First-principles data

Mg3CuAg4 (I4/mmm) / DFT (r2SCAN) / Cu 3d projected DOS at the Fermi level (states/eV per Cu atom) 0.077 / Ag 4d projected DOS at the Fermi level (states/eV per Ag atom) 0.030
Mg3Si2 (P4/mbm) / DFT (r2SCAN) / Si 3p projected DOS at the Fermi level (states/eV per Si atom) 0.30
Cs4UNp3Se8 (R-3m) / r²SCAN+rVV10 / U 6d projected DOS at the Fermi level (states/eV per U atom) 0.036 / U 5f projected DOS at the Fermi level (states/eV per U atom) 0.33 / Np 6d projected DOS at the Fermi level (states/eV per Np atom) 0.035 / Np 5f projected DOS at the Fermi level (states/eV per Np atom) 0.021 / Se 4p projected DOS at the Fermi level (states/eV per Se atom) 0.011
La2Pt8B (Amm2) / DFT (r2SCAN) / La 5d projected DOS at the Fermi level (states/eV per La atom) 0.17 / La 4f projected DOS at the Fermi level (states/eV per La atom) 0.028 / Pt 5d projected DOS at the Fermi level (states/eV per Pt atom) 0.28 / B 2p projected DOS at the Fermi level (states/eV per B atom) 0.15
Pt4CuGa (C2/m) / DFT (r2SCAN) / Pt 5d projected DOS at the Fermi level (states/eV per Pt atom) 0.46 / Cu 3d projected DOS at the Fermi level (states/eV per Cu atom) 0.24 / Ga 4s projected DOS at the Fermi level (states/eV per Ga atom) 0.053 / Ga 4p projected DOS at the Fermi level (states/eV per Ga atom) 0.16
LaInSn6 (P4/mmm) / DFT (r2SCAN) / La 5d projected DOS at the Fermi level (states/eV per La atom) 0.43 / La 4f projected DOS at the Fermi level (states/eV per La atom) 0.12 / In 5s projected DOS at the Fermi level (states/eV per In atom) 0.25 / In 5p projected DOS at the Fermi level (states/eV per In atom) 0.11 / Sn 5s projected DOS at the Fermi level (states/eV per Sn atom) 0.046 / Sn 5p projected DOS at the Fermi level (states/eV per Sn atom) 0.28
Sc12Ni6Au (Im-3) / DFT (r2SCAN) / Sc 3d projected DOS at the Fermi level (states/eV per Sc atom) 0.99 / Ni 3d projected DOS at the Fermi level (states/eV per Ni atom) 0.32 / Au 5d projected DOS at the Fermi level (states/eV per Au atom) 0.028
ScOsGe (P-62m) / DFT (r2SCAN) / Sc 3d projected DOS at the Fermi level (states/eV per Sc atom) 0.22 / Os 5d projected DOS at the Fermi level (states/eV per Os atom) 0.36 / Ge 4s projected DOS at the Fermi level (states/eV per Ge atom) 0.011 / Ge 4p projected DOS at the Fermi level (states/eV per Ge atom) 0.11